First-principles data

crystal	system	functional	remark	BE(Pd 3d5/2) relative to the Fermi edge with single-line experimental calibration [eV]	Pd 3d5/2 core-level shift with respect to the substrate line [eV]
adsorbate-free Pd(111)	surface Pd atom (bonded to H and 9 Pd; level with the adsorbate-free surface's top heavy atom; one of 8 alike) beside reacted Si2H6 (split into 2 × SiH (on Pd) and 4 × H (on Pd)), adsorbed at an areal density of 0.95/nm²	RPBE ΔSCF on r2SCAN+rVV10 geometries	its lab check passed, but had no case like this; other products may be lower	335.08	-0.01